Relaxed structures from a DFT study of a free-standing (100) film of 6 cation layers cut from antipolar orthorhombic (Pbca) HfO2; indexed on a 10.0 × 5.2 × 5.0 Å cell, bare

They can include metastable forms, forms that only their symmetry keeps from distorting, and reference structures, such as a clean host or a free molecule. Many lattices were held, and may come from another functional. Learned potentials proposed many of the starting structures, and made any amorphous part.

A film (12 Hf and 24 O atoms), relaxed in r2SCAN+rVV10:
36
Lattice="5.0416 0 0 0 5.2154 0 0 0 28.2" pbc="T T F"
O 4.755 3.404 6.978
O 2.234 4.421 6.977
Hf 3.098 2.95 7.961
Hf 0.578 4.876 7.961
O 1.817 1.392 8.75
O 4.338 1.218 8.75
O 1.709 3.884 9.395
O 4.23 3.942 9.395
Hf 2.995 0.246 10.185
Hf 0.474 2.365 10.185
O 1.151 0.71 11.151
O 3.672 1.901 11.151
O 0.624 3.309 12.004
O 3.145 4.517 12.005
Hf 3.82 2.825 12.968
Hf 1.299 5.001 12.968
O 0.028 1.252 13.834
O 2.549 1.359 13.835
O 2.493 3.86 14.365
O 5.014 3.966 14.366
Hf 3.743 0.217 15.232
Hf 1.222 2.393 15.232
O 1.896 0.701 16.195
O 4.417 1.909 16.195
O 1.37 3.318 17.049
O 3.89 4.508 17.049
Hf 4.567 2.854 18.015
Hf 2.046 4.973 18.015
O 0.811 1.276 18.805
O 3.332 1.334 18.805
O 0.704 4 19.45
O 3.224 3.826 19.45
Hf 4.464 0.343 20.239
Hf 1.943 2.268 20.239
O 2.807 0.797 21.223
O 0.286 1.814 21.222

A film (12 Hf and 24 O atoms), relaxed in r2SCAN+rVV10:
36
Lattice="5.0416 0 0 0 5.2154 0 0 0 29.2" pbc="T T F"
O 0.171 0.139 7.006
O 2.735 2.945 7.267
Hf 3.977 1.415 7.892
Hf 1.416 4.175 8.128
O 0.187 2.688 8.681
O 2.498 0.565 9.033
O 4.987 0.263 9.585
O 2.253 3.394 9.98
Hf 1.059 1.768 10.459
Hf 3.569 4.654 10.842
O 4.781 3.047 11.29
O 2.52 1.047 11.771
O 0.021 0.643 12.157
O 2.784 3.854 12.65
Hf 3.988 2.216 13.077
Hf 1.463 5.136 13.494
O 0.267 3.501 13.912
O 2.53 1.513 14.43
O 5.028 1.094 14.77
O 2.25 4.322 15.288
Hf 1.054 2.687 15.706
Hf 3.57 0.391 16.123
O 4.774 3.968 16.55
O 2.496 1.964 17.043
O 5.038 1.56 17.428
O 2.778 4.776 17.91
Hf 3.989 3.169 18.358
Hf 1.457 0.839 18.741
O 0.264 4.429 19.22
O 2.571 2.344 19.615
O 0.019 2.042 20.167
O 2.33 5.135 20.519
Hf 1.101 3.648 21.072
Hf 3.582 1.192 21.308
O 4.824 4.877 21.933
O 2.346 2.469 22.194
